Relaxed structures from a DFT study of Ir on Ti's site in TiO2 (P42/mnm)

They can include metastable forms, forms that only their symmetry keeps from distorting, and reference structures, such as a clean host or a free molecule. Many lattices were held, and may come from another functional. Learned potentials proposed many of the starting structures, and made any amorphous part.

A supercell with the defect (1 Ir, 96 O and 47 Ti atoms, net moment 1 μB), relaxed in HSE06:
144
Lattice="0 9.1924 8.8595 9.1924 0 -8.8595 0 9.1924 -8.8595" pbc="T T T"
O 7.793 7.783 -14.764
Ti 9.179 9.21 -14.768
O 8.3 5.49 -13.288
Ti 6.9 6.9 -13.277
O 5.496 8.301 -13.291
O 8.298 10.087 -13.28
O 7.788 7.787 -11.81
Ti 4.587 9.176 -11.813
O 6 10.6 -11.809
O 7.785 12.385 -11.809
Ti 6.902 11.491 -10.351
O 8.298 5.488 -10.335
Ti 6.892 6.891 -10.33
O 5.49 8.297 -10.335
O 3.701 10.084 -10.338
O 8.299 10.087 -10.332
O 5.489 12.898 -10.332
O 8.302 14.685 -10.338
O 7.787 3.189 -8.858
Ti 4.596 4.595 -8.858
O 6.001 6 -8.859
O 3.19 7.786 -8.861
O 7.787 7.786 -8.859
Ti 4.608 9.21 -8.86
O 5.998 10.596 -8.858
O 7.79 12.387 -8.858
Ti 4.603 13.793 -8.859
Ti 9.179 13.784 -8.857
Ti 6.886 2.297 -7.398
O 5.484 3.709 -7.381
O 3.705 5.488 -7.383
O 8.298 5.489 -7.384
Ti 2.305 6.884 -7.385
Ti 6.891 6.893 -7.384
O 0.91 8.282 -7.352
O 5.489 8.297 -7.384
O 3.699 10.084 -7.384
O 8.299 10.087 -7.386
Ti 2.306 11.501 -7.367
Ti 6.899 11.486 -7.382
O 5.49 12.895 -7.387
O 8.301 14.686 -7.384
Ti 6.881 16.086 -7.361
O 8.267 0.925 -7.318
O 5.987 1.413 -5.895
O 3.191 3.192 -5.905
O 7.78 3.205 -5.895
Ti 4.599 4.599 -5.902
Ti 9.172 4.579 -5.906
O 1.406 5.999 -5.901
O 6.001 6.002 -5.905
O 3.194 7.787 -5.901
O 7.789 7.787 -5.909
Ti 4.592 9.186 -5.906
Ti 9.191 9.197 -5.9
O 1.409 10.592 -5.905
O 6 10.598 -5.91
O 3.189 12.384 -5.907
O 7.788 12.386 -5.911
Ti 4.6 13.781 -5.908
O 6.001 15.196 -5.907
Ti 6.888 2.304 -4.426
O 0.894 3.702 -4.43
O 5.487 3.706 -4.426
O 3.703 5.49 -4.425
O 8.303 5.495 -4.428
Ti 2.289 6.902 -4.427
Ti 6.905 6.902 -4.435
O 0.894 8.299 -4.415
O 5.492 8.3 -4.43
O 3.702 10.085 -4.429
O 8.3 10.085 -4.444
Ti 2.289 11.486 -4.419
Ti 6.9 11.481 -4.43
O 0.892 12.889 -4.432
O 5.49 12.895 -4.435
O 3.707 14.679 -4.434
Ti 2.302 16.081 -4.432
O 3.193 3.189 -2.954
Ti 0 4.595 -2.954
Ti 4.595 4.606 -2.952
O 6.004 6.001 -2.953
O 7.785 7.792 -2.956
Ti 0.003 9.188 -2.955
Ti 4.598 9.197 -2.956
O 1.405 10.598 -2.951
O 6 10.599 -2.959
O 3.192 12.383 -2.955
O 7.787 12.386 -2.958
Ti 0.02 13.806 -2.952
Ti 4.594 13.79 -2.959
O 1.414 15.179 -2.966
O 6.003 15.193 -2.955
O 3.207 16.972 -2.965
O 1.406 5.999 -2.949
O 3.195 7.787 -2.949
Ti 2.31 2.309 -1.492
O 0.894 3.699 -1.476
O 3.704 5.489 -1.473
Ti 2.298 6.899 -1.473
Ti 6.888 6.891 -1.491
O 0.895 8.298 -1.474
O 5.494 8.3 -1.475
O 3.706 10.088 -1.475
O 8.283 10.103 -1.509
Ti 2.298 11.496 -1.472
Ti 6.886 11.507 -1.475
O 0.896 12.896 -1.476
O 5.489 12.896 -1.476
O 3.709 14.676 -1.479
Ti 2.31 16.085 -1.458
O 0.927 17.458 -1.542
Ir 0.001 0 -0.001
O 1.388 1.388 -0.001
O 3.182 3.18 0
Ti 0.01 4.604 0
O 1.405 5.998 -0.002
O 6.012 6.011 -0.001
O 3.196 7.789 -0.002
O 7.806 7.805 -0.002
Ti 0 9.191 0.002
Ti 4.586 9.183 -0.003
O 1.406 10.599 0
O 6.003 10.599 0.002
O 3.193 12.385 0
O 1.407 15.195 -0.002
O 0.892 3.699 1.478
O 3.706 5.487 1.472
Ti 2.293 6.894 1.493
O 0.895 8.298 1.472
O 5.494 8.301 1.478
O 3.703 10.087 1.475
Ti 2.298 11.492 1.474
O 0.896 12.897 1.475
O 1.409 5.999 2.949
O 3.195 7.785 2.949
Ti 4.604 9.207 2.955
O 1.406 10.597 2.95
Ti 0 13.791 2.953
O 0.896 8.297 4.42
O 3.699 10.083 4.431
Ti 2.296 11.489 4.421
Ti 0.022 9.183 5.914
O 1.401 10.601 5.904
